| Crystal | Space group | Case | Method | Remark | Substitution energy E_sub [eV] |
|---|---|---|---|---|---|
| Mg2Al2Se5 | P-3m1 | substitutional Zn impurity at the Al site, 1 in 8 | HSE06+D3(BJ) | doubtful: it includes the strain energy of another functional's geometry | 1.50 |
| UAgCu4 | F-43m | substitutional Hf impurity at the U site, 1 in 4 | DFT-PBEsol | not the ground state | -1.97 |
| SrCa2WN4 | Pmn21 | substitutional Ba impurity at the Sr site, 1 in 4 | DFT-PBEsol | - | 0.28 |
| ordered CaIrGa0.5Al0.5 | C2/c | substitutional Au impurity at the Ir site, 1 in 8 | optB88-vdW | doubtful: it includes the strain energy of another functional's geometry | -0.24 |
| ordered Hg0.375Zn0.625Te | Cm | substitutional Al impurity at the Zn site (site 3 of 4), 1 in 10 | DFT-HSE06 | - | 1.13 |
| Pt2Si | I4/mmm | substitutional Mn impurity at the Si site, 1 in 8 | DFT-r2SCAN | doubtful: the cell's symmetry or starting geometry may have kept it from a lower structure | 1.04 |
| Ag3SO4F | P-43m | substitutional Cd impurity at the Ag site, 1 in 12 | r2SCAN+D4 | doubtful | -0.91 |
| Y2VPO8 | I-4m2 | substitutional Sb impurity at the P site, 1 in 4 | DFT-HSE06 | doubtful: it includes the strain energy of another functional's geometry | 5.44 |
| MgYZn4 | P6/mmm | substitutional Al impurity at the Mg site, 1 in 6 | r2SCAN-L | doubtful: it includes the strain energy of another functional's geometry | 0.16 |
| Ta5W3 | P4/mmm | Sc substituting for Ta (site 3 of 3), 1 in 20 | DFT-PBEsol | - | 1.25 |
| half-Heusler ZrRuSb | - | substitutional Si impurity at the Sb site, 1 in 8 | DFT-r2SCAN | - | 1.00 |
| sillimanite (Al2SiO5) | Pnma | substitutional Pt impurity at the Al site (6-fold site), 1 in 8 | r2SCAN+rVV10 | - | 8.80 |
| Ga6As5Sb | Pmm2 | substitutional Sn impurity at the As site (site 2 of 3), 1 in 20 | SG4 | doubtful: it includes the strain energy of another functional's geometry | 1.23 |
| ZrIBr2 | Ama2 | substitutional Cl impurity at the I site, 1 in 8 | r2SCAN+D3(BJ) | doubtful: the cells may differ in a second way, such as a distortion that only some of them made, so their differences needn't come from the stated change | -1.08 |
| SrSi2-type BaSi2 | - | substitutional Ni impurity at the Si site, 1 in 16 | DFT-PBEsol | doubtful: it includes the strain energy of another functional's geometry | -0.09 |
| Hf2Ti3Rh | R-3m | Ru substituting for Rh, 1 in 4 | DFT (LDA) | doubtful: it includes the strain energy of another functional's geometry | 0.45 |
| m-LaNbO4 | - | substitutional P impurity at the O site (site 2 of 2), 1 in 16 | BEEF-vdW | doubtful: it includes the strain energy of another functional's geometry | 6.79 |
| Ba3Mg2Al7 | R-3m | substitutional Cd impurity at the Al site (6-fold site), 1 in 28 | DFT-HSE06 | - | 0.06 |
| La4Pt3Ag | Pmm2 | substitutional Au impurity at the Ag site, 1 in 4 | DFT-HSE06 | - | -1.17 |
| Ta3MoZn8 | P3m1 | substitutional Ga impurity at the Zn site (site 1 of 4), 1 in 24 | SevenNet-l3i5 (machine-learned potential) | - | -0.18 |
| In5Al2N3As4 | R3m | Mg substituting for In (site 5 of 5), 1 in 15 | SG4 | doubtful: it includes the strain energy of another functional's geometry | -0.87 |
| Ti5Sn3 | P63/mcm | Y substituting for Sn, 1 in 12 | DFT-r2SCAN | - | 3.11 |
| ordered In0.625Al0.375P0.375As0.625 | Pm | substitutional Te impurity at the As site (site 5 of 5), 1 in 10 | DFT-r2SCAN | doubtful | 1.14 |
| Sn3Si3CGe5 | Cm | P substituting for Ge (site 1 of 5), 1 in 15 | PET-OMat-S (machine-learned potential) | - | -0.35 |